1. 4H-CSi, point defect Be_Si, 4H host, defect with charge -2 and trigonal C3v symmetry: PBEsol at r²SCAN's lattice ⟨d(Be–C)⟩ over 4 C neighbors of the defect Be 1.893 Å